First-principles data

compound & symmetry & case & method & remark & result \\
\hline
PdTeO$_3$ & P2$_1$/m, monoclinic & under biaxial strain of +1% in the (001) plane & rev-vdW-DF2 & - & median energy of the optical transitions 4.319 eV; energy relative to the unstrained cell 0.262 meV/atom; mean in-plane stress, positive in tension 0.442 GPa \\
Cu2HgSiS4 & I-42m & - & r²SCAN & - & median energy of the optical transitions 4.696 eV \\
Xe (xenon) & Im$\bar{3}$m, cubic & - & DD-r²SCANH & doubtful: the result may owe much to the strain of another method's geometry & median energy of the optical transitions 13.96 eV \\
GeF$_4$ (germanium tetrafluoride) & I$\bar{4}$3m, cubic & P = 3 GPa & AK13 & - & median energy of the optical transitions 15.50 eV \\